Calculated properties

compound  system  theory  remark  result
amorphous InGaZnO4 (cooled at 270 K/ps)  H atom (neighbours Ga at 1.79 Å (which has 5 O), In at 1.97 Å (5 O); nearest O at 2.45 and 2.56 Å) at an O vacancy holding one H (charge 0; as H on metal; the missing O was bonded to 2 In and 1 Ga; nearest metals In at 2.0 Å, Zn at 2.2 Å, Zn at 2.6 Å, Zn at 2.7 Å and Ga at 2.9 Å)  HSE06 on r2SCAN geometries  a learned potential made the glass; it may ionize in a larger cell  site-projected s spin magnetisation (PAW sphere) 0.007 electrons
amorphous In-Ga-Zn oxide (In:Ga:Zn = 1:4:1)  In atom (neighbours O at 2.06, 2.12, 2.16, 2.18 and 2.24 Å; nearest metal Zn at 2.92 Å; 4.49 Å from the defect) at interstitial H (charge 0; as a hydroxyl; nearest metals Ga at 2.1 Å, Ga at 2.4 Å, Zn at 2.4 Å, Ga at 2.6 Å and Ga at 3.3 Å)  DFT (r2SCAN)  a learned potential made the glass; it may ionize in a larger cell; this form is never the stable one in HSE06  site-projected s spin magnetisation (PAW sphere) 0.002 electrons; atomic p spin population (PAW sphere) 0.000 electrons; atomic d spin population ρd within the PAW radius 0.000 electrons
a-InGaZnO (In:Ga:Zn = 1:3:2)  Zn atom (neighbours O at 1.95, 1.97, 2.05 and 2.43 Å; nearest metal Ga at 2.70 Å; 1.87 Å from the defect) at an O vacancy holding one H (charge 0; as H on metal; the missing O was bonded to 2 Ga and 1 Zn; nearest metals Ga at 1.7 Å, Zn at 1.9 Å, Ga at 1.9 Å, Ga at 2.9 Å and Zn at 3.5 Å)  LAK on r2SCAN geometries  a learned potential made the glass; this form is never the stable one in HSE06  site-projected s spin magnetisation (PAW sphere) 0.036 electrons; atomic p spin population (PAW sphere) 0.050 electrons; atomic d spin population ρd within the PAW radius 0.017 electrons
amorphous In-Ga-Zn oxide (In:Ga:Zn = 2:1:3)  O atom (neighbours Zn at 2.03 Å (which has 4 O), In at 2.08 Å (4 O), In at 2.25 Å (4 O), In at 2.31 Å (6 O); 2.71 Å from the defect) at an O vacancy (charge +1; the missing O was bonded to 2 In, 1 Ga and 1 Zn; nearest metals In at 1.9 Å, Zn at 2.2 Å, Ga at 2.3 Å, In at 2.8 Å and Zn at 3.7 Å)  DFT (r2SCAN)  a learned potential made the glass; this form is never the stable one in HSE06  site-projected s spin magnetisation (PAW sphere) 0.007 electrons; atomic p spin population (PAW sphere) 0.059 electrons
a-GaZnO (Ga:Zn = 1:1)  Zn atom (neighbours O at 1.90, 1.97 and 1.99 Å; nearest metal Ga at 2.90 Å; 1.87 Å from the defect) with the most spin in its sphere at an O vacancy (charge +1; the missing O was bonded to 1 Ga and 3 Zn; nearest metals Zn at 1.9 Å, Zn at 1.9 Å, Ga at 2.0 Å, Zn at 2.1 Å and Zn at 3.7 Å)  DFT (r2SCAN)  a learned potential made the glass; this form is never the stable one in HSE06  site-projected s spin magnetisation (PAW sphere) 0.031 electrons; atomic p spin population (PAW sphere) 0.034 electrons; atomic d spin population ρd within the PAW radius 0.008 electrons
a-InGaZnO (In:Ga:Zn = 5:1:6)  O atom (neighbours Ga at 1.88 Å (which has 4 O), Zn at 1.95 Å (3 O), Zn at 2.10 Å (5 O), In at 2.14 Å (5 O); 2.62 Å from the defect) at an O vacancy (charge +1; the missing O was bonded to 1 In, 1 Ga and 2 Zn; nearest metals Zn at 1.8 Å, Zn at 1.8 Å, In at 2.6 Å, Ga at 2.9 Å and Zn at 3.5 Å)  DFT (r2SCAN)  a learned potential made the glass; it may ionize in a larger cell; this form is never the stable one in HSE06  site-projected s spin magnetisation (PAW sphere) 0.006 electrons; atomic p spin population (PAW sphere) 0.037 electrons
a-InGaO (In:Ga = 1:5)  Ga atom (neighbours O at 1.84, 1.88 and 1.89 Å; H at 1.58 Å; nearest metal Ga at 2.77 Å; 1.58 Å from the defect) at an O vacancy holding one H (charge 0; as H on metal; the missing O was bonded to 1 In and 2 Ga; nearest metals Ga at 1.8 Å, Ga at 2.0 Å, In at 2.1 Å, Ga at 3.6 Å and Ga at 3.6 Å)  HSE06 on r2SCAN geometries  a learned potential made the glass; it may ionize in a larger cell; this form is never the stable one in HSE06  site-projected s spin magnetisation (PAW sphere) 0.008 electrons; atomic p spin population (PAW sphere) 0.012 electrons; atomic d spin population ρd within the PAW radius 0.005 electrons
a-InZnO (In:Zn = 1:1)  Zn atom (neighbours O at 1.97, 2.02 and 2.03 Å; nearest metal Zn at 2.79 Å; 1.73 Å from the defect) with the most spin in its sphere at an O vacancy (charge +1; the missing O was bonded to 1 In and 2 Zn; nearest metals Zn at 1.7 Å, Zn at 2.0 Å, In at 2.4 Å, In at 3.4 Å and Zn at 3.6 Å)  DFT (r2SCAN)  a learned potential made the glass; the structure isn't a minimum in HSE06; it may ionize in a larger cell; this form is never the stable one in HSE06  site-projected s spin magnetisation (PAW sphere) 0.083 electrons; atomic p spin population (PAW sphere) 0.063 electrons; atomic d spin population ρd within the PAW radius -0.005 electrons
amorphous Ga-Zn oxide (Ga:Zn = 5:1)  H atom (neighbours Ga at 1.62 Å (which has 3 O), Ga at 1.95 Å (3 O); nearest O at 2.70 and 2.72 Å) at an O vacancy holding one H (charge 0; as H on metal; the missing O was bonded to 3 Ga; nearest metals Ga at 1.7 Å, Ga at 2.2 Å, Ga at 2.3 Å, Zn at 3.2 Å and Ga at 3.5 Å)  LAK on r2SCAN geometries  a learned potential made the glass; this form is never the stable one in HSE06  site-projected s spin magnetisation (PAW sphere) 0.006 electrons